r2SCAN+rVV10 predicts that Bi2Te3 in #160 (absolute temperature 600 K) has a lattice thermal conductivity within one 100 nm grain (a) of 0.81 W/(m K), a lattice thermal conductivity within one 100 nm grain (b) of 0.81 W/(m K) and a lattice thermal conductivity within one 100 nm grain (c) of 0.24 W/(m K).
r²SCAN predicts that BaAlF5 in #19 (absolute temperature 600 K) has a lattice thermal conductivity within one 100 nm grain (a) of 1.2 W/(m K), a lattice thermal conductivity within one 100 nm grain (b) of 0.91 W/(m K) and a lattice thermal conductivity within one 100 nm grain (c) of 0.97 W/(m K).